La2HfPd9 [P4/mmm]
functional: DFT-r2SCAN
atomic volume: 17.6 Å³/atom

CaScPt2 [P4/mmm, tetragonal]
functional: DFT-r2SCAN
atomic volume: 19.3 Å³/atom